1. monoclinic Nb$_{6}$C$_{5}$, Sb at infinite dilution: r2SCAN meta-GGA heat of solution of antimony on the niobium sublattice 4.97 eV, solution energy of Sb on the Nb site at saturation 4.97 eV, volume change per Sb atom substituting for Nb 4.9 Å³